When CoNiAl2 [P21/m] is calculated with PBEsol (remark: without LO-TO splitting), the highest optical phonon frequency at Γ is 384 cm⁻¹.

When Ta₅Fe [Cmmm] is calculated with r2SCAN, the net magnetization is 0.07 μB per atom.

We ran PBEsol on Sc4AlN5 [I4/m] and found that its computed minimum direct band gap is 1.046 eV.

When Mg₃PN₃ [P6₃/mmc] (at 6 GPa) is calculated with r2SCAN, the lattice parameter a is 3.452 Å, the cell parameter along the c axis is 16.68 Å, the density is 2.815 g/cm^3, the mean nearest-neighbour (NN) spacing is 1.841 Å, the shortest center-to-vertex distance in the N coordination polyhedron is 1.621 Å and the longest N–X distance (X = first-shell neighbor) is 2.021 Å.

When LiPd₂In [Fm3̄m] is calculated with PBEsol+DMFT, the maximum long-time d-shell magnetic moment in the paramagnetic phase is 0.013 Bohr magnetons, the largest instantaneous d-electron local moment is 0.621 Bohr magnetons and the quasiparticle mass enhancement is 1.013.

When Cd₈SeTe₇ [Pmm2] is calculated with MACE-MPA-0 (machine-learned potential), the formation enthalpy is -0.50 eV atom⁻¹.

When In2Ga2P3As [Pm] (-0.75% biaxial strain in the (001) plane) is calculated with PBEsol (remark: doubtful: the gap is so narrow that the bands may be inverted), the m_e* is 0.05 m_e.

We ran vdW-DF2 on HfNb₂TiO₈ [P2/m] and found that its reflectivity at 589 nm is 9.050 %, its refractive index n (λ = 589 nm) is 1.860, its imaginary part of the refractive index at 589 nm is 0.028, its refractive index n (λ = 193 nm) is 2.112 and its imaginary part of the refractive index at 193 nm is 0.856.

When MnFe₂Ni [P4/mmm] (+1.6% biaxial strain in the (001) plane) is calculated with LDA (remark: doubtful), the net magnetization is 0.67 μB per atom.

We ran PET-OMat-S (machine-learned potential) on Rb₂Au₂HfTe₄ [C2/m] and found that its volume is 32.4 A^3/atom.

We ran EAM (force field) on MgPt₈ [I4/mmm] (remark: without LO-TO splitting) and found that its highest optical phonon frequency at Γ is 373 cm⁻¹.

When BaCdPCl [R3m] is calculated with PBEsol, the volume is 29.0 A^3/atom.